compound & space group & case & theory & remark & result \\
\hline
NbTa$_2$Si$_6$ & C222 & - & WC & - & N(E) within ~0.2 eV of E$_F$ 0.364 states/eV per atom \\
TiSi2 & - & (001) film, about 11 Å thick, with Zr for the outermost Ti & DFT (LDA) & - & N(E) within ~0.2 eV of E$_F$ 0.475 states/eV per atom \\
gold & Fm$\bar{3}$m & - & DFT-PBE & - & N(E) within ~0.2 eV of E$_F$ 0.284 states/eV per atom; average Fermi velocity 13.35 10⁵ m/s \\
AlCu & C2/m & (100) surface, 7.6 Å film & DFT (LDA) & - & N(E) within ~0.2 eV of E$_F$ 0.426 states/eV per atom \\
TaBaS$_3$ & P6$_3$/mmc & (10$\bar{1}$0)-oriented surface, 17.7 Å thick layer & DFT-PBEsol & - & N(E) within ~0.2 eV of E$_F$ 0.302 states/eV per atom \\
orthorhombic CoMnSi & Pnma & (010)-oriented surface, 5.4 Å thick layer & DFT-PBEsol & - & N(E) within ~0.2 eV of E$_F$ 0.750 states/eV per atom; spin polarization near E$_F$ -36.82 %; maximum local spin moment 3.151 μB \\
hcp metallic rhodium & P6$_3$/mmc & (10$\bar{1}$1)-oriented surface, 6.2 Å thick layer & optB88-vdW & - & N(E) within ~0.2 eV of E$_F$ 1.794 states/eV per atom \\
Co$_2$AsI & P$\bar{6}$m2 & (11$\bar{2}$0)-oriented surface, 9.0 Å thick layer & DFT-PBE & - & N(E) within ~0.2 eV of E$_F$ 1.018 states/eV per atom \\
Al$_2$CuMg & Cmcm & (001)-oriented surface, 3.5 Å thick layer & DFT-PBE & - & N(E) within ~0.2 eV of E$_F$ 0.815 states/eV per atom \\
Sn$_2$CuCo & P$\bar{3}$m1 & - & DFT-r2SCAN & - & N(E) within ~0.2 eV of E$_F$ 0.601 states/eV per atom \\
PdIrGe & P4/nmm & (100)-oriented surface, 3.9 Å thick layer & DFT-r2SCAN & - & N(E) within ~0.2 eV of E$_F$ 0.817 states/eV per atom \\
NiIr$_2$Si$_6$ & I4/mmm & (100)-oriented surface, 7.9 Å thick layer & DFT-r2SCAN & doubtful & N(E) within ~0.2 eV of E$_F$ 0.293 states/eV per atom \\